DFT results

Formula  Symmetry  Method  Calculated band gap [eV]
orthorhombic Cu2AuGa  Pmmn  DFT (r2SCAN)  0.0
TlPb2PuCl8  Pmmm  hybrid DFT (HSE06)  3.2
monoclinic Ir2Zn3Ga  C2/c  DFT (r2SCAN)  0.0
B4H10  P21/c  hybrid DFT (HSE06)  7.3
Cs4Ge3Br10  I4/mmm  hybrid DFT (HSE06)  1.3
triclinic K2SnSi6O15  P-1  hybrid DFT (HSE06)  6.3
monoclinic C4H9N7  P2_1/m  hybrid DFT (HSE06)  6.5
Na3CoCr3Se8  R-3m  DFT (r2SCAN)  0.0
monoclinic MnC6N2H4Br2  P2_1  hybrid DFT (HSE06)  2.7
SrCoZnGe2  I-4m2  DFT (r2SCAN)  0.0
orthorhombic Hf3Zr2Rh3  Immm  DFT (r2SCAN)  0.0
triclinic C12H21BrO3  P-1  hybrid DFT (HSE06)  5.9